Simulation summary

HfC [P63/mmc], (0001) surface, 4.6 Å film / PBE / ionization energy: 3.8 eV
BiSb3Sn2Te8 [Pm, no. 6], atomically thin sheet, number of layers: 2 / r2SCAN+rVV10 / ionization energy: 4.8 eV
La2Si3N4O3 [P-421m], (100) surface, 3.9 Å film / WC / ionization energy: 4.5 eV
(010) CGe2Sn2 surface [Cm, no. 8], 5.9 Å slab / r2SCAN / ionization energy: 4.5 eV
fluorite CdF2 [Fm-3m], (110) surface, 5.8 Å film / PBE / ionization energy: 7.2 eV; vs observed: CdF2 (Fm-3m): ionisation energy = 11.7 eV (photoemission threshold, UPS)
(11-20) AlBN2 surface [R3m, no. 160], 4.3 Å slab / PBEsol / ionization energy: 4.8 eV
MoSe4W [Pmmn, no. 59], atomically thin sheet, number of layers: 2 / r2SCAN+D3(BJ)-ATM / ionization energy: 5.3 eV
S3SeSn2 [Cm, no. 8], atomically thin sheet, number of layers: 2 / optB86b-vdW (remark: doubtful) / ionization energy: 6.3 eV
(110) CaO4S surface [F-43m, no. 216], 9.1 Å slab / PBE / ionization energy: 6.6 eV
alpha-cristobalite-like CO2 [P41212], (001) surface, 9.9 Å film / PBE / ionization energy: 9.2 eV
zircon-type LuPO4 [I41/amd], (110) surface, 4.8 Å film / PBE+D3 / ionization energy: 7.3 eV
α-cristobalite SiO2 [P41212], (001) surface, 21.1 Å film / HSE06@PBE / ionization energy: 9.5 eV; vs observed: SiO2 (amorphous): ionisation energy = 9.4 eV
HgPbTe2 [P3m1, no. 156], atomically thin sheet, 1L / LDA / ionization energy: 5.5 eV
(111) Ca2Si surface [Fm-3m, no. 225], 8.3 Å slab / PBEsol / ionization energy: 2.9 eV
(110) AlO4Ta surface [I41md, no. 109], 9.2 Å slab / LDA / ionization energy: 8.2 eV
monoclinic Li2ZrO3 [C2/c], (010) surface, 4.5 Å film / HSE06@PBE / ionization energy: 5.9 eV